Computed values

compound, space group, system, expt., method, remark, VBM depth below vacuum [eV]
GaTe, R-3m, "sheet, 2 layers", GaTe (C2/m): ionisation energy = 4.95 eV, HISS, doubtful: this k-mesh is coarse for a metal, 5.55
trigonal Sb2Te3, "P-3m1, trigonal", "2D slab, 2 layers thick", -, HISS, -, 5.13
SrCoTeO5, C2/c, "(010) surface, 9.4 Å film", -, HISS, -, 6.45
orthorhombic ZnTeMoO6, "P2_12_12, orthorhombic", "2D slab, layer number N = 1", -, HSE06+D3, -, 8.73
monoclinic Sr6SeTe5, "C2/m, monoclinic", "(010) slab, t_film = 6.9 Å", -, DFT-r2SCAN, -, 4.05
Hf3Zr2S5Se5, Cm, "sheet, 1 layer", -, rev-vdW-DF2, -, 5.93
Cs2SnCl4Br2, I4/mmm, "(100) surface, 15.0 Å film", -, DFT (LDA), -, 6.90
trigonal Cs3RbNa2As2, "P3m1, trigonal", "(11-20) slab, t_film = 13.5 Å", -, MS-B86bl, -, 2.22